Compound & Space group & System & Functional & Remark & Result \\
\hline
MnGe4Se5 (110) & I4, tetragonal & t_film = 12.3 Å & optPBE-vdW & doubtful: it includes the strain energy of another functional's geometry & surface energy 0.36 J m⁻² \\
Al10Ga2As7PSb4 & Cm, monoclinic & - & optPBE-vdW & - & V/N 25.7 Å³/atom \\
Ni7Ca3Si2 & R-3m, rhombohedral & - & TM & - & E_form -0.38 eV atom⁻¹ \\
VSn & I4/mmm & (110) surface, 9.0 Å film & BEEF-vdW & - & density of states within about 0.2 eV of the Fermi energy 1.032 states/eV per atom \\
SnTiZr (10-10) & P-62m, hexagonal & t_film = 6.4 Å & DFT (LDA) & - & WF 3.58 eV \\
Co4Pt3 & I4/mmm & (100) surface, 4.0 Å film & DFT-PBEsol & - & WF 4.79 eV \\
TaHfSi & - & (100) film, approximately 11 Å thick, indexed in the ordered unit cell, with Zr on the outermost Ta sites & DFT-HSE06 & - & calculated VBM–CBM gap 0.00 eV \\
Au2Pd5V & I4/mmm, tetragonal & - & r²SCAN-L & - & calculated VBM–CBM gap 0.00 eV \\
PtRhScY & P4mm, tetragonal & - & BEEF-vdW & - & density of states within about 0.4 eV of the Fermi energy 0.584 states/eV per atom \\
Na2NiPbO4 & P2/m & - & HISS & - & calculated maximum bandgap in the neighbourhood of the Fermi energy 2.878 eV; calculated E_LUMO − E_HOMO 2.878 eV; largest local magnetic moment (spin contribution) 1.774 μB \\
InAu5Y4 (110) & P4/mmm, tetragonal & t_film = 10.0 Å & DFT-HSE06 & - & calculated VBM–CBM gap 0.00 eV \\
ScZrCu4Ga2 & P-6m2 & neutral Cu vacancy (next to 4 Cu, 3 Ga, 3 Sc and 1 Zr), 32-atom cell & DFT-PBEsol & - & density of states within about 0.4 eV of the Fermi energy 0.488 states/eV per atom \\
Al2Ir3Mn & P4/mmm, tetragonal & neutral Al vacancy, 24 atoms per supercell, pure elements as reference & SevenNet-l3i5 (machine-learned potential) & - & energy of formation 2.66 eV \\
CoNiSn4 & R-3m & - & DFT-PBEsol & without LO-TO splitting & highest phonon wavenumber at q = 0 (without LO–TO splitting) 202 cm-1 \\
BaPdRhGe2 & I-4m2 & Au substituting for Pd, 1 in 5 & DFT-PBEsol & - & substitution energy 0.92 eV \\
Sn2CdBeP4 & I-4, tetragonal & - & DFT-PBEsol & - & directional harmonic mean hole mass ⟨1/mh*⟩⁻¹ 0.176 m₀; polycrystalline shear modulus in the Voigt-Reuss-Hill approximation 38.62 GPa; Young's modulus (Voigt–Reuss–Hill average) 98.16 GPa; elastic constant C11 104.3 GPa; elastic constant C12 54.05 GPa; elastic constant C13 54.09 GPa \\
TaAgCl6 & R-3, rhombohedral & Ni replacing Ag, site fraction 1/4 & DFT-r2SCAN & - & cell spin magnetic moment 1 μB; largest local magnetic moment (spin contribution) 1.454 μB \\
Sc6YLa & P-6m2, hexagonal & Zr replacing Sc (site 2 of 2), Zr doping level: 8.33% & DFT-HSE06 & - & density of states within about 0.4 eV of the Fermi energy 1.272 states/eV per atom \\
Ag4HfMg5 & P4/mmm, tetragonal & neutral Ag vacancy (12-fold site), 40 atoms per supercell, pure elements as reference & DFT-r2SCAN & - & energy of formation 0.89 eV \\
Cd2Zn3STe4 & R3m & (11-20) surface, 6.5 Å film & DFT (LDA) & doubtful: it includes the strain energy of another functional's geometry & surface energy 0.32 J m⁻² \\
SnPb4Si & Cm & - & SevenNet-l3i5 (machine-learned potential) & doubtful: it relaxed to a cell whose proportions differ from the given one's by over 8% & polycrystalline shear modulus in the Voigt-Reuss-Hill approximation 3.84 GPa; Young's modulus (Voigt–Reuss–Hill average) 11.07 GPa; highest Γ-point phonon frequency of the simulation cell 269.8 cm-1; Hill-averaged Poisson ratio 0.442; vL (polycrystal) 2.288 km s⁻¹; polycrystalline transverse sound velocity 0.739 km s⁻¹ \\
Cu3InO2 & Ibam, orthorhombic & neutral Cu on the In site, 36-atom simulation cell & AM05+U & - & density of states within about 0.4 eV of the Fermi energy 0.110 states/eV per atom \\
Cu3P2O8 & R3, rhombohedral & Sb replacing P (site 2 of 2), site fraction 1/4 & DFT-HSE06 & not the ground state; doubtful & calculated maximum bandgap in the neighbourhood of the Fermi energy 2.914 eV \\
CuHgInTe3 & Cm & (010) surface, 8.9 Å film & DFT-r2SCAN & - & surface energy 0.26 J m⁻² \\